Crystal & Space group & System & Functional & Remark & Result & experimental value \\
\hline
SbVS4 & P-6m2 & FM ordering & DFT (LDA) & - & magnetic moment 0.10 Bohr magnetons per atom & - \\
GeSiO4 & R-3m & - & rigid-ion Morse (force field) & - & volume per atom 18.9 Å3/atom & - \\
AlB3N4 & Pm & +1.8% shear deformation between [100] and [010] & DFT (LDA) & - & CBM effective mass 0.63 mₑ & - \\
Sr4ScNbO8 & C2/m & +1% [010] uniaxial strain & DFT (PBE) & - & lattice parameter along the a axis 13.37 angstrom; b-axis lattice constant 4.088 angstrom; unit-cell parameter c 8.107 angstrom; density ρ 4.851 g/cm^3; average nearest-neighbor distance 2.148 angstrom; minimum first-shell distance around Sr 2.396 angstrom & - \\
NaLaPI & P4/mmm & in the NaLaAsI lattice & DFT (PBE) & - & calculated smallest direct gap 0.441 eV & - \\
EuB2Si2 & I4/mcm & - & PBE+U & - & volume per atom 17.6 Å3/atom & - \\
Cd3GaN & Pm-3m & - & RPBE & - & volume per atom 20.9 Å3/atom & - \\
fcc Ni & - & - & DFT (PBE) & - & θD from elastic constants 482.7 K & Debye temperature 440 K (calorimetric, low-temperature limit) \\
CdPd2 & Fd-3m & - & DFT (r2SCAN) & - & calculated band gap 0.00 eV & - \\
CdZnSSe & Cm & +3% equibiaxial strain in (010), other strain components zero & DFT (PBE) & - & CBM effective mass 0.09 mₑ & - \\
TlH2F & P4/mmm & - & DFT (PBEsol) & - & volume per atom 16.3 Å3/atom & - \\
AuSbSSe & R3m & - & WC & doubtful: the gap is so narrow that the bands may be crossed or inverted & calculated band gap 0.14 eV & - \\
HfSnS2Se2 & P3m1 & (0001) biaxial strain, ε = +1% & GW (G0W0@PBE) & - & calculated band gap 0.91 eV & - \\
PbZnSe2 & P3m1 & - & GLLB-SC & - & hole eff. mass (directional harmonic avg.) 0.491 mₑ & - \\
SnSi2Ge3 & Imm2 & - & GFN1-xTB (tight binding) & - & B0 75 GPa & - \\
Si5GeN8 & Pm & (100) biaxial strain, ε = -2.4% & GFN1-xTB (tight binding) & doubtful & CBM effective mass 0.90 mₑ & - \\
CaMnSe3 & I4/m & (110) biaxial strain, ε = +1.5% & DFT (PBEsol) & not the ground state; doubtful: the cells may differ in a second way, such as a distortion that only some of them made, so their differences needn't come from the stated change & density of states within about 0.2 eV of the Fermi energy 0.280 states/eV per atom; spin polarization around the Fermi energy -17.24 %; maximum local spin moment 3.554 μB & - \\
InS & - & atomically thin sheet, +1.5% uniaxial strain along the shortest lattice vector & DFT (PBEsol) & - & EA 4.55 eV & - \\
ZrTiO4 & Pmn21 & +2% biaxial strain in the (001) plane, other dimensions held & DFT (PBE) & - & E(ε) − E(0) 11.85 meV atom⁻¹; average in-plane stress (tensile positive) 4.683 GPa & - \\
AgCuAl & Imm2 & in the NiCuAl lattice & LDA (VWN) & - & density of states within about 0.2 eV of the Fermi energy 0.209 states/eV per atom; ⟨vF⟩ 11.63 10⁵ m/s & - \\
GaAlAsSb & P3m1 & +2.4% [1-100] uniaxial strain & DFT (PBE) & - & minimum optical phonon frequency ω_min at the Γ point (imaginary modes negative) 48.57 cm^-1 & - \\
Ti3Ta2Al11 & P4mm & - & PET-OMAD-S (machine-learned potential) & - & volume per atom 15.6 Å3/atom & - \\
Rb5MnGe8 & R-3m & - & DFT (PBE) & - & maximum local spin moment 3.610 μB & - \\
CoF2 & P4_2/mnm & (001) biaxial strain, ε = +1.6% & PW91 & without LO-TO splitting & highest Γ-point phonon frequency 444 cm^-1 & - \\